Computed values

formula; symmetry; case; functional; remark; result
orthorhombic Rb2Ag2HfS4; C222, no. 21; Nb replacing Hf (Nb_Hf), site fraction 1/4; DFT-r2SCAN; -; "total spin moment m_s of the cell 1 μB; maximum spin magnetic moment on a single atom 0.588 μB"
tetragonal Sr2Pt4Zn3In; P-4m2, no. 115; Tl replacing In (Tl_In), site fraction 1/4; optB86b-vdW; doubtful: it includes the strain energy of another functional's geometry; substitution energy 0.81 eV
hexagonal SrLa2Cu3Ag3; P-62m, no. 189; -; DFT-r2SCAN; -; volume 23.3 Å^3/atom
hexagonal SrHOBr; P63mc, no. 186; Cl replacing O (Cl_O), site fraction 1/8; DFT-r2SCAN; doubtful: differences from other cells or methods may come from unequal k-meshes, smearings or other settings; maximum spin magnetic moment on a single atom 0.717 μB
monoclinic Bi3SbTe2 (010) surface; C2/c, no. 15; 7.0 Å thick layer; DFT-PBEsol; -; density of electronic states g(E) within roughly 0.2 eV on either side of the Fermi level 0.485 states/eV per atom
rhombohedral ordered MgS0.5Te0.5 (11-20) surface; R3m, no. 160; 12.8 Å thick layer; WC; -; ionization energy 5.58 eV
L12 PtNi3 (311) surface; -; 5.4 Å thick layer; DFT-HSE06; -; calculated band gap 0.00 eV
WZ gallium arsenide; -; Ta replacing Ga (Ta_Ga), site fraction 1/24; DFT-PBEsol; doubtful: the moment doesn't fit the electron count, so bands are partly filled on this k-mesh; "total spin moment m_s of the cell 1.75 μB; maximum spin magnetic moment on a single atom 0.790 μB"
monoclinic BaGaTaO5; C2/c, no. 15; P replacing O (P_O) (site 1 of 3), site fraction 1/20; DFT-HSE06; -; "calculated largest energy gap near the Fermi level 2.131 eV; calculated energy of the lowest unoccupied state relative to the highest occupied state 2.131 eV; total spin moment m_s of the cell 1 μB; maximum spin magnetic moment on a single atom 0.528 μB"
monoclinic SrLaFeSnO6; Pc, no. 7; Mn replacing Fe (Mn_Fe), site fraction 1/4; DFT-HSE06; "not the ground state; doubtful: it includes the strain energy of another functional's geometry"; substitution energy -0.15 eV
K2HTiF7; P21/m; V substituting for Ti, 1 in 4; DFT-r2SCAN; -; "total spin moment m_s of the cell 1 μB; maximum spin magnetic moment on a single atom 0.833 μB"
cubic RhPtGe; F-43m, no. 216; -; MS-PBEl; -; "density of electronic states g(E) within roughly 0.2 eV on either side of the Fermi level 0.340 states/eV per atom; avg. Fermi velocity v_F 8.694 10⁵ m/s"
rhombohedral In7P3As4; R3, no. 146; Ge replacing As (Ge_As) (site 2 of 2), site fraction 1/8; DFT-PBEsol; doubtful; "total spin moment m_s of the cell 0.212 μB; maximum spin magnetic moment on a single atom 0.031 μB"
hexagonal IrCu3; P63/mmc, no. 194; neutral C interstitial defect (C_i), 24-atom host supercell, Cu-rich regime; r²SCAN+SOC; -; formation energy E_f 0.72 eV
orthorhombic PbO2 (lead dioxide); Pnma, no. 62; (001)-oriented surface, 14.1 Å thick layer; DFT-HSE06; doubtful: the cells may differ in a second way, such as a distortion that only some of them made, so their differences needn't come from the stated change; ionization energy 8.90 eV
monoclinic MgInAlO4; Cm, no. 8; neutral interstitial O (O_i), 28-atom supercell; DFT-HSE06; -; "calculated largest energy gap near the Fermi level 3.925 eV; calculated energy of the lowest unoccupied state relative to the highest occupied state 3.925 eV"
cubic PtGe2 (platinum digermanide); Fm-3m, no. 225; (110)-oriented surface, 10.6 Å thick layer; DFT-HSE06; -; density of electronic states g(E) within roughly 0.2 eV on either side of the Fermi level 0.282 states/eV per atom
ordered GaTe0.5Se0.5; -; neutral Ga on the Te site (Ga_Te) in a sheet, 32-atom supercell; vdW-DF-cx; doubtful; WF 4.67 eV
Ti3Zn2N; P4132; (001) surface, 10.1 Å film; DFT-r2SCAN; -; surface energy γ 2.26 J m⁻²
TiNiAg; I4mm; (110) surface, 8.9 Å film; DFT (LDA); -; calculated band gap 0.00 eV
trigonal ZrIrP; P31m, no. 157; Ni replacing Ir (Ni_Ir), site fraction 1/9; DFT-r2SCAN; -; density of electronic states g(E) within roughly 0.4 eV on either side of the Fermi level 0.472 states/eV per atom
perovskite InCrO3 (001) surface; -; 5.2 Å thick layer; HISS; not the ground state; ionization energy 7.14 eV
monoclinic Hf3Zr2S2Se8; Cm, no. 8; ultrathin sheet, number of layers: 1; r²SCAN+rVV10; -; reciprocal of the direction-averaged inverse hole effective mass 0.205 mₑ
orthorhombic Rb8K4As3P; Imm2, no. 44; -; SG4; -; calculated band gap 0.00 eV